polar orthorhombic (Pca21) Hf0.5Zr0.5O2 with Ce on 12.5% of the cation sites, (001) film at 0% biaxial strain, one quasi-random Hf14Zr14Ce4O64 cell, uniform polarization reversal with the polar and spacer layers swapping roles
functional: HSE06 on r2SCAN+rVV10 geometries
remark: not checked against measurements
switching barrier: 40.1 meV per formula unit

w-Al0.75Sc0.25N with 4.17% As on the anion sublattice, stress-free, one quasi-random Al36Sc12N46As2 cell, lowest unconstrained path found for polarization reversal in 48 formula units
functional: HSE06 on r2SCAN+rVV10 geometries
remark: not checked against measurements
switching barrier: 76.2 meV per formula unit

wurtzite GaN with Mg on 16.7% of the cation sites and Ti on 16.7% of the cation sites, (0001) film at +2% biaxial strain, one quasi-random Ga32Mg8Ti8N48 cell, lowest unconstrained path found for polarization reversal in 48 formula units
functional: r2SCAN+rVV10
remark: not checked against measurements
switching barrier: 76.5 meV per formula unit

Ti-substituted Pca2₁ HfO2, 12.5% of cation sites, (001) film at 0% biaxial strain, one quasi-random Hf28Ti4O64 cell, lowest unconstrained path found for polarization reversal in 32 formula units
functional: HSE06 on r2SCAN+rVV10 geometries
remark: not checked against measurements; the path passes a structure below both polar states
switching barrier: 35.9 meV per formula unit

w-Zn0.67Mg0.33O with 4.17% Ga and 2.08% compensating vacancies on the cation sublattice, stress-free, one quasi-random Zn29Mg16Ga2O48 cell, uniform polarization reversal through the layered hexagonal structure
functional: DFT (LDA)
remark: not checked against measurements
switching barrier: 41.2 meV per formula unit
energy of the reversed state relative to the start, with the dopants left in place: -1.6 meV per formula unit

polar Pca2₁ phase of HfO2 with 6.25 cat.% Gd and compensating vacancies on 1.56% of O sites, (001) film at -2% biaxial strain, one quasi-random Hf30Gd2O63 cell, uniform polarization reversal with the polar and spacer layers swapping roles
functional: DFT-PBEsol
remark: not checked against measurements
switching barrier: 64.7 meV per formula unit
energy of the reversed state relative to the start, with the dopants left in place: 24.7 meV per formula unit
spontaneous polarization (half the charge switched along c): 55.3 μC/cm²

B-Lu co-doped wurtzite AlN with 4.17% B and 4.17% Lu on the cation sites, stress-free, one quasi-random Al44B2Lu2N48 cell, uniform polarization reversal through the layered hexagonal structure
functional: DFT (LDA)
remark: not checked against measurements
switching barrier: 217.8 meV per formula unit
energy of the reversed state relative to the start, with the dopants left in place: -1.1 meV per formula unit
spontaneous polarization (half the charge switched along c): 135.6 μC/cm²

Mg-Ti co-doped wurtzite Al0.67Sc0.33N with 4.17% Mg and 4.17% Ti on the cation sites, stress-free, one quasi-random Al28Sc16Ti2Mg2N48 cell, uniform polarization reversal through the layered hexagonal structure
functional: DFT (LDA)
remark: not checked against measurements
switching barrier: 23.6 meV per formula unit
energy of the reversed state relative to the start, with the dopants left in place: 7.1 meV per formula unit
spontaneous polarization (half the charge switched along c): 102.6 μC/cm²

Ca-Hf co-doped wurtzite AlN with 16.7% Ca and 16.7% Hf on the cation sites, (0001) film at +1% biaxial strain, one quasi-random Al32Ca8Hf8N48 cell, uniform polarization reversal through the layered hexagonal structure
functional: DFT (LDA)
remark: not checked against measurements
switching barrier: 211.0 meV per formula unit
energy of the reversed state relative to the start, with the dopants left in place: -16.9 meV per formula unit
spontaneous polarization (half the charge switched along c): 105.9 μC/cm²

lutetium-doped wurtzite GaN (33.3% of cation sites), (0001) film at +3% biaxial strain, one quasi-random Ga32Lu16N48 cell, lowest unconstrained path found for polarization reversal in 48 formula units
functional: DFT-PBEsol
remark: not checked against measurements
switching barrier: 58.9 meV per formula unit

substoichiometric polar Pca2_1 ZrO2 with uncompensated oxygen vacancies occupying 1.56% of the O sublattice, (001) film at +2% biaxial strain, Zr32O63 cell, uniform polarization reversal with the polar and spacer layers swapping roles
functional: DFT-r2SCAN
remark: not checked against measurements
switching barrier: 22.2 meV per formula unit
energy of the reversed state relative to the start, with the dopants left in place: 9.3 meV per formula unit
spontaneous polarization (half the charge switched along c): 43.0 μC/cm²

wurtzite GaN with In on 8.33% of the cation sites, (0001) film at +1% biaxial strain, one quasi-random Ga44In4N48 cell, uniform polarization reversal through the layered hexagonal structure
functional: DFT-r2SCAN
remark: not checked against measurements
switching barrier: 513.2 meV per formula unit
energy of the reversed state relative to the start, with the dopants left in place: 0.0 meV per formula unit
spontaneous polarization (half the charge switched along c): 127.0 μC/cm²

polar Pca2₁ phase of HfO2 with 6.25 cat.% Eu and compensating vacancies on 1.56% of O sites, stress-free, one quasi-random Hf30Eu2O63 cell, lowest unconstrained path found for polarization reversal in 32 formula units
functional: DFT-PBEsol
remark: not checked against measurements
switching barrier: 48.7 meV per formula unit

Sn-substituted Pca2₁ ZrO2, 6.25% of cation sites, (111) film at -2% biaxial strain, one quasi-random Zr30Sn2O64 cell, lowest unconstrained path found for polarization reversal in 32 formula units
functional: r2SCAN+rVV10
remark: not checked against measurements
switching barrier: 23.1 meV per formula unit

polar Pca2₁ phase of HfO2 with 12.5 cat.% Sc and compensating vacancies on 3.12% of O sites, (111) film at +2% biaxial strain, one quasi-random Hf28Sc4O62 cell, uniform polarization reversal through the tetragonal structure
functional: HSE06 on r2SCAN+rVV10 geometries
remark: not checked against measurements; the tetragonal structure is distorted
switching barrier: 39.0 meV per formula unit

Pca21 ZrO2 with N replacing 3.12% of the anions and H replacing 3.12% of the anions, stress-free, Zr32O60N2H2 cell, uniform polarization reversal with the polar and spacer layers swapping roles
functional: DFT (LDA)
remark: not checked against measurements
switching barrier: 51.6 meV per formula unit
energy of the reversed state relative to the start, with the dopants left in place: 39.3 meV per formula unit
spontaneous polarization (half the charge switched along c): 54.3 μC/cm²

beryllium-doped wurtzite ZnO (25% of cation sites), (0001) film at -3% biaxial strain, one quasi-random Zn36Be12O48 cell, lowest unconstrained path found for polarization reversal in 48 formula units
functional: DFT-PBEsol
remark: not checked against measurements
switching barrier: 44.0 meV per formula unit

Ca-doped wurtzite AlN with 6.25% cation substitution and compensating N vacancies on 2.08% of N sites, stress-free, one quasi-random Al45Ca3N47 cell, lowest unconstrained path found for polarization reversal in 48 formula units
functional: DFT-r2SCAN
remark: not checked against measurements
switching barrier: 71.7 meV per formula unit

polar Pca2₁ orthorhombic Hf0.5Zr0.5O2, (011) film at -1% biaxial strain, one quasi-random Hf16Zr16O64 cell, uniform polarization reversal with oxygen crossing the cation planes, through Pbcm
functional: DFT (LDA)
remark: not checked against measurements
switching barrier: 151.0 meV per formula unit
spontaneous polarization (half the charge switched along c): 66.1 μC/cm²

polar orthorhombic (Pca21) Hf0.5Zr0.5O2 with La on 6.25% of the cation sites, Ce on 3.12% of the cation sites and compensating vacancies on 1.56% of the O sites, stress-free, one quasi-random Zr15Hf14La2CeO63 cell, uniform polarization reversal with oxygen crossing the cation planes, through Pbcm
functional: DFT-PBEsol
remark: not checked against measurements
switching barrier: 137.8 meV per formula unit
energy of the reversed state relative to the start, with the dopants left in place: 0.2 meV per formula unit
spontaneous polarization (half the charge switched along c): 68.8 μC/cm²

Mg-Hf co-doped wurtzite GaN with 16.7% Mg and 16.7% Hf on the cation sites, (0001) film at +2% biaxial strain, one quasi-random Ga32Mg8Hf8N48 cell, lowest unconstrained path found for polarization reversal in 48 formula units
functional: DFT-PBEsol
remark: not checked against measurements
switching barrier: 76.1 meV per formula unit

polar orthorhombic (Pca21) HfO2 with La on 6.25% of the cation sites and P on 6.25% of the cation sites, stress-free, one quasi-random Hf28La2P2O64 cell, uniform polarization reversal through the tetragonal structure
functional: r2SCAN+rVV10
remark: not checked against measurements; the polar phase is strongly distorted; the tetragonal structure is no minimum here, so the path may pass by others
switching barrier: 50.0 meV per formula unit
energy of the reversed state relative to the start, with the dopants left in place: -27.4 meV per formula unit
spontaneous polarization (half the charge switched along c): 36.0 μC/cm²

polar Pca2₁ phase of HfO2 with 6.25 cat.% La and compensating vacancies on 1.56% of O sites, (001) film at 0% biaxial strain, one quasi-random Hf30La2O63 cell, uniform polarization reversal with the polar and spacer layers swapping roles
functional: r2SCAN+rVV10
remark: not checked against measurements
switching barrier: 53.2 meV per formula unit
energy of the reversed state relative to the start, with the dopants left in place: 31.8 meV per formula unit
spontaneous polarization (half the charge switched along c): 47.5 μC/cm²

w-ZnO with 2.08% Ge and 2.08% compensating vacancies on the cation sublattice, stress-free, one quasi-random Zn46GeO48 cell, lowest unconstrained path found for polarization reversal in 48 formula units
functional: HSE06 on r2SCAN+rVV10 geometries
remark: not checked against measurements
switching barrier: 48.0 meV per formula unit

polar Pca2₁ phase of ZrO2 with 3.12 cat.% Sc and Cl on 1.56% of anion sites, stress-free, one quasi-random Zr31ScO63Cl cell, uniform polarization reversal through the tetragonal structure
functional: HSE06 on r2SCAN+rVV10 geometries
remark: not checked against measurements
switching barrier: 51.1 meV per formula unit

polar orthorhombic (Pca21) ZrO2 with Zn on 3.12% of the cation sites and W on 3.12% of the cation sites, stress-free, one quasi-random Zr30ZnWO64 cell, lowest unconstrained path found for polarization reversal in 32 formula units
functional: DFT (LDA)
remark: not checked against measurements
switching barrier: 20.1 meV per formula unit

Mg-V co-doped wurtzite AlN with 25% Mg and 12.5% V on the cation sites, stress-free, one quasi-random Al30Mg12V6N48 cell, uniform polarization reversal through the layered hexagonal structure
functional: DFT (LDA)
remark: not checked against measurements
switching barrier: 52.6 meV per formula unit
energy of the reversed state relative to the start, with the dopants left in place: -1.1 meV per formula unit
spontaneous polarization (half the charge switched along c): 128.1 μC/cm²

wurtzite AlN with Zn on 8.33% of the cation sites and Ti on 8.33% of the cation sites, (0001) film at +1% biaxial strain, one quasi-random Al40Zn4Ti4N48 cell, uniform polarization reversal through the layered hexagonal structure
functional: DFT (LDA)
remark: not checked against measurements
switching barrier: 253.7 meV per formula unit
energy of the reversed state relative to the start, with the dopants left in place: 2.6 meV per formula unit
spontaneous polarization (half the charge switched along c): 125.9 μC/cm²

Ca-Zr co-doped wurtzite AlN with 16.7% Ca and 16.7% Zr on the cation sites, (0001) film at -2% biaxial strain, one quasi-random Al32Ca8Zr8N48 cell, uniform polarization reversal through the layered hexagonal structure
functional: r2SCAN+rVV10
remark: not checked against measurements
switching barrier: 425.6 meV per formula unit
energy of the reversed state relative to the start, with the dopants left in place: -16.4 meV per formula unit
spontaneous polarization (half the charge switched along c): 122.6 μC/cm²

Pca21 Hf0.5Zr0.5O2 with N replacing 1.56% of the anions and F replacing 1.56% of the anions, stress-free, one quasi-random Hf16Zr16O62NF cell, uniform polarization reversal with the polar and spacer layers swapping roles
functional: HSE06 on r2SCAN+rVV10 geometries
remark: not checked against measurements; may be too low, as this method's own top may lie elsewhere; another path to the same state is lower
switching barrier: 63.5 meV per formula unit

polar Pca2₁ phase of HfO2 with 12.5 cat.% Gd and compensating vacancies on 3.12% of O sites, (111) film at 0% biaxial strain, one quasi-random Hf28Gd4O62 cell, uniform polarization reversal through the tetragonal structure
functional: DFT-PBEsol
remark: not checked against measurements; the tetragonal structure is distorted
switching barrier: 40.9 meV per formula unit
energy of the reversed state relative to the start, with the dopants left in place: 37.0 meV per formula unit
spontaneous polarization (half the charge switched along c): 37.5 μC/cm²

polar orthorhombic (Pca21) ZrO2 with Ga on 6.25% of the cation sites and compensating vacancies on 1.56% of the O sites, (001) film at -2% biaxial strain, one quasi-random Zr30Ga2O63 cell, lowest unconstrained path found for polarization reversal in 32 formula units
functional: DFT-PBEsol
remark: not checked against measurements; its saddle is one of uniform reversal
switching barrier: 29.4 meV per formula unit